First-principles data

tetragonal Cs2KO7Pa2 (I4/mmm) | r²SCAN | mean Bader basin volume (Cs) 34.2 Å³ | mean Bader basin volume (K) 18.9 Å³ | mean Bader basin volume (Pa) 15.5 Å³ | mean Bader basin volume (O) 16.0 Å³
rhombohedral Al7Au3Yb (R-3c) | r²SCAN | mean Bader basin volume (Yb) 16.0 Å³ | mean Bader basin volume (Au) 36.1 Å³ | mean Bader basin volume (Al) 10.3 Å³
monoclinic AuCa2Pt2 (C2/c) | r²SCAN | mean Bader basin volume (Ca) 13.4 Å³ | mean Bader basin volume (Pt) 26.4 Å³ | mean Bader basin volume (Au) 26.7 Å³
marcasite CoS2 | r²SCAN | mean Bader basin volume (Co) 9.7 Å³ | mean Bader basin volume (S) 16.7 Å³
monoclinic Ca2LuNbO6 (P21/c) | r²SCAN | mean Bader basin volume (Ca) 11.8 Å³ | mean Bader basin volume (Lu) 11.5 Å³ | mean Bader basin volume (Nb) 8.8 Å³ | mean Bader basin volume (O) 14.0 Å³
tetragonal CuGe2LaNi (P4/nmm) | r²SCAN | mean Bader basin volume (La) 20.8 Å³ | mean Bader basin volume (Ni) 14.6 Å³ | mean Bader basin volume (Cu) 14.8 Å³ | mean Bader basin volume (Ge) 18.7 Å³
C28H28CoN2O12 (P-1) | r²SCAN+rVV10 | mean Bader basin volume (N) 10.1 Å³ | mean Bader basin volume (H) 4.3 Å³ | mean Bader basin volume (Co) 9.4 Å³ | mean Bader basin volume (C) 9.0 Å³ | mean Bader basin volume (O) 16.3 Å³
monoclinic Cu4F5O (P2/c) | r²SCAN+U | mean Bader basin volume (Cu) 10.5 Å³ | mean Bader basin volume (O) 11.4 Å³ | mean Bader basin volume (F) 12.4 Å³
cubic CaS8Y6 (Fm-3m) | r²SCAN | mean Bader basin volume (Ca) 12.3 Å³ | mean Bader basin volume (Y) 15.1 Å³ | mean Bader basin volume (S) 29.2 Å³
NaSrAs (Pnma) | r²SCAN+rVV10 | mean Bader basin volume (Na) 9.9 Å³ | mean Bader basin volume (Sr) 21.9 Å³ | mean Bader basin volume (As) 48.5 Å³
monoclinic Ca2V(HPO4)2(PO4)·H2O (C2/c) | r²SCAN+U | mean Bader basin volume (Ca) 11.9 Å³ | mean Bader basin volume (V) 8.0 Å³ | mean Bader basin volume (H) 1.9 Å³ | mean Bader basin volume (P) 2.8 Å³ | mean Bader basin volume (O) 15.1 Å³
orthorhombic Pd2Se3 (Pmmn) | r²SCAN+rVV10 | mean Bader basin volume (Pd) 18.4 Å³ | mean Bader basin volume (Se) 26.8 Å³
monoclinic MnNa3Sb2Se6 (C2/m) | r²SCAN | mean Bader basin volume (Na) 9.8 Å³ | mean Bader basin volume (Mn) 12.7 Å³ | mean Bader basin volume (Sb) 20.9 Å³ | mean Bader basin volume (Se) 34.7 Å³
LaNiAuAl2 (P4/nmm) | r²SCAN | mean Bader basin volume (La) 21.7 Å³ | mean Bader basin volume (Ni) 21.5 Å³ | mean Bader basin volume (Au) 34.2 Å³ | mean Bader basin volume (Al) 9.5 Å³
triclinic C15H12ClF2N3O3 (P-1) | r²SCAN+rVV10 | mean Bader basin volume (C) 8.1 Å³ | mean Bader basin volume (H) 5.9 Å³ | mean Bader basin volume (O) 15.4 Å³ | mean Bader basin volume (N) 12.0 Å³ | mean Bader basin volume (Cl) 28.2 Å³ | mean Bader basin volume (F) 13.9 Å³
monoclinic I3LiRbTl (P21/m) | r²SCAN+rVV10 | mean Bader basin volume (Rb) 30.1 Å³ | mean Bader basin volume (Li) 4.2 Å³ | mean Bader basin volume (Tl) 32.9 Å³ | mean Bader basin volume (I) 56.0 Å³
tetragonal Ag8Al4Ca (I4/mmm) | r²SCAN | mean Bader basin volume (Ca) 13.9 Å³ | mean Bader basin volume (Ag) 21.1 Å³ | mean Bader basin volume (Al) 12.0 Å³
monoclinic F7H12N5ORuSi (Pc) | r²SCAN+rVV10 | mean Bader basin volume (Ru) 11.6 Å³ | mean Bader basin volume (Si) 2.3 Å³ | mean Bader basin volume (O) 14.2 Å³ | mean Bader basin volume (N) 13.3 Å³ | mean Bader basin volume (H) 2.8 Å³ | mean Bader basin volume (F) 14.6 Å³
Y2Pt3GeSi4 (P-4m2) | r²SCAN | mean Bader basin volume (Y) 15.2 Å³ | mean Bader basin volume (Pt) 25.1 Å³ | mean Bader basin volume (Ge) 18.1 Å³ | mean Bader basin volume (Si) 12.6 Å³
orthorhombic Ba2O5Ti2 (Imma) | r²SCAN+U | mean Bader basin volume (Ba) 22.6 Å³ | mean Bader basin volume (Ti) 11.0 Å³ | mean Bader basin volume (O) 13.6 Å³
cubic O6Se2Sn (Pa-3) | r²SCAN | mean Bader basin volume (Sn) 9.7 Å³ | mean Bader basin volume (Se) 16.9 Å³ | mean Bader basin volume (O) 15.9 Å³
Li2AgRuF8 (Cmmm) | r²SCAN | mean Bader basin volume (Li) 3.2 Å³ | mean Bader basin volume (Ag) 16.2 Å³ | mean Bader basin volume (Ru) 10.1 Å³ | mean Bader basin volume (F) 14.1 Å³
orthorhombic H5Na7O (Cmcm) | r²SCAN | mean Bader basin volume (Na) 9.8 Å³ | mean Bader basin volume (O) 23.8 Å³ | mean Bader basin volume (H) 17.8 Å³
Y4C (P-3m1) | r²SCAN | mean Bader basin volume (Y) 28.9 Å³ | mean Bader basin volume (C) 20.7 Å³